r2SCAN+SOC gives holes in BaLaCuS3 (space group Pnma) (remark: The undoped crystal's own electrons and holes change the coefficient by 10 μV/K or more up to 10¹⁸ per cm³ at 900 K, and the second set's often at heavier doping and lower temperature too. Those values hang on the gap, and on giving electrons and holes the same relaxation time. r2SCAN usually makes a gap too narrow. HSE06 gives these bands a gap of 1.92 eV) a Seebeck coefficient at 300 K (doping 1e+18 per cm³) of 567 μV/K, a Seebeck coefficient at 300 K (doping 1e+19 per cm³) of 373 μV/K, a Seebeck coefficient at 300 K (doping 1e+20 per cm³) of 205 μV/K and a Seebeck coefficient at 300 K (doping 1e+21 per cm³) of 123 μV/K.
HSE06+SOC predicts that holes in La₂TeS₂ (space group P-3m1) has a Seebeck coefficient at 900 K (doping 1e+18 per cm³) of 699 μV/K, a Seebeck coefficient at 900 K (doping 1e+19 per cm³) of 501 μV/K, a Seebeck coefficient at 900 K (doping 1e+20 per cm³) of 310 μV/K and a Seebeck coefficient at 900 K (doping 1e+21 per cm³) of 143 μV/K.
r²SCAN gives SrLa2S2F4 (space group I4/mmm) a rms displacement at 298 K (Sr, c) of 0.082 Å, a rms displacement at 298 K (Sr, perpendicular to c) of 0.076 Å, a rms displacement at 298 K (La, c) of 0.079 Å, a rms displacement at 298 K (La, perpendicular to c) of 0.073 Å, a rms displacement at 298 K (S, c) of 0.083 Å and a rms displacement at 298 K (S, perpendicular to c) of 0.083 Å.
r2SCAN+rVV10 predicts that Er6CoBr10 (space group P-1) (at 300 K) has a frequency below which heat is carried in 100 nm grains (50%) of 27 cm-1 and a frequency below which heat is carried in 100 nm grains (90%) of 77 cm-1.